Simulation summary

| Compound | System | Method | Remark | Initial-state O 1s binding energy relative to the average for oxygen in the defect-free film [eV] | Initial-state chemical shift of the O 1s XPS binding energy from the same atom's defect-free value [eV] |
|---|---|---|---|---|---|
| amorphous InGaO_x (In/Ga = 2/1) | O atom (bonded to 2 In and 1 Ga; 1.64 Å from the defect) at interstitial H (charge +1; as a hydroxyl; nearest metals Ga at 2.3 Å, In at 2.4 Å, Ga at 2.6 Å, In at 3.0 Å and In at 3.4 Å) | r2SCAN | not checked against measurements; a learned potential made the glass; without the cell's charged background, about 0.2 eV higher per unit of positive charge; with the core hole its sign may differ | 0.11 | 0.07 |
| amorphous In-Ga-Zn oxide (In:Ga:Zn = 1:3:6) | O atom (bonded to 1 Ga and 3 Zn; 3.28 Å from the defect) at an O vacancy holding one H (charge -1; as H on metal; the missing O was bonded to 2 Ga and 2 Zn; nearest metals Zn at 1.8 Å, Zn at 2.2 Å, Ga at 2.7 Å, Ga at 3.1 Å and Ga at 3.4 Å) | r2SCAN | not checked against measurements; a learned potential made the glass; it may ionize in a larger cell; metals trap two of the electrons, and in HSE06 such forms are almost never as stable as charge +1; without the cell's charged background, about 0.2 eV higher per unit of positive charge; with the core hole its sign may differ | 0.19 | 0.08 |
| amorphous Ga-Zn oxide (Ga:Zn = 1:5) | O atom (bonded to 5 Zn; 3.33 Å from the defect) at interstitial H (charge +1; as a hydroxyl; nearest metals Zn at 2.4 Å, Zn at 2.5 Å, Zn at 2.5 Å, Zn at 2.6 Å and Zn at 2.6 Å) | r2SCAN | not checked against measurements; a learned potential made the glass; without the cell's charged background, about 0.2 eV higher per unit of positive charge; with the core hole its sign may differ | 0.20 | 0.18 |
| amorphous GaZnO_x (Ga/Zn = 5/1) | O atom (bonded to 2 Ga; 3.99 Å from the defect) at an O vacancy (charge 0; the missing O was bonded to 3 Ga; nearest metals Ga at 1.5 Å, Ga at 1.5 Å, Ga at 2.0 Å, Ga at 3.2 Å and Zn at 3.3 Å) | r2SCAN | not checked against measurements; a learned potential made the glass; with the core hole its sign may differ | -0.73 | -0.15 |